DFT results

Within r2SCAN + SOC, tetragonal Fe3Ir [No. 123] is found to have a magnetocrystalline anisotropy constant of -4.57 MJ/m³ and a magnetocrystalline anisotropy energy of -0.48 meV per magnetic atom. Mn4GaAl5 [C2/m] was studied in r2SCAN + SOC, where its magnetocrystalline anisotropy constant equals 0.062 MJ/m³, its magnetocrystalline anisotropy energy equals 0.015 meV per magnetic atom, its magnetic anisotropy field HK equals 0.18 T, its magnetic hardness parameter equals 0.32 and its theoretical maximum energy product equals 99 kJ/m³. Within r2SCAN + SOC, BaFe2O4 [P6322] is found to have a magnetocrystalline anisotropy constant of 0.14 MJ/m³ and a magnetocrystalline anisotropy energy of 0.049 meV per magnetic atom. orthorhombic Mn3Co2RhAs3 [No. 38] was studied in r2SCAN + SOC, where its magnetocrystalline anisotropy constant equals 0.29 MJ/m³, its magnetocrystalline anisotropy energy equals 0.046 meV per magnetic atom, its magnetic anisotropy field HK equals 0.81 T, its magnetic hardness parameter equals 0.67 and its theoretical maximum energy product equals 166 kJ/m³. Cr2NiRh [Pmmn] was studied in r2SCAN + SOC, where its magnetocrystalline anisotropy constant equals 0.41 MJ/m³ and its magnetocrystalline anisotropy energy equals 0.065 meV per magnetic atom. Within r2SCAN + SOC, VMnNi2 [P4/mmm] is found to have a magnetocrystalline anisotropy constant of -0.14 MJ/m³ and a magnetocrystalline anisotropy energy of -0.020 meV per magnetic atom. tetragonal Ba3CoO5 [No. 140] was studied in r2SCAN + SOC, where its magnetocrystalline anisotropy constant equals 0.38 MJ/m³ and its magnetocrystalline anisotropy energy equals 0.37 meV per magnetic atom. tetragonal V3FeRu2 [No. 123] was studied in r2SCAN + SOC, where its magnetocrystalline anisotropy constant equals -0.16 MJ/m³ and its magnetocrystalline anisotropy energy equals -0.040 meV per magnetic atom.